Computed values

TaNi$_{2}$B$_{4}$ in No. 71
functional: PBEsol+DMFT
computed band gap: 0.00 eV

SnHfS$_{2}$Se$_{2}$ in No. 12
functional: rev-vdW-DF2
computed band gap: 0.00 eV

Cs$_{2}$SnBrCl$_{3}$I$_{2}$ in No. 42
functional: hybrid DFT (HSE06)
computed band gap: 2.35 eV

Ag$_{2}$CdSiSe$_{2}$Te$_{2}$ in No. 42, +2% (001) biaxial strain
functional: hybrid DFT (HSE06)
computed band gap: 0.89 eV